According to r2SCAN+rVV10, a Pna2_1 BiInO3(010)/Fm-3m HfO2(110) junction has a work of separation per unit area of 2.25 J/m2, a d_min (film–substrate) of 2.03 angstrom and an interface dipole of 0.54 eV.
At the r2SCAN+rVV10 level, Amm2 BaTiO3(010) on F-43m TiCoSb(110) shows a work of separation per unit area of 2.09 J/m2, a d_min (film–substrate) of 1.86 angstrom and an interface dipole of -1.11 eV.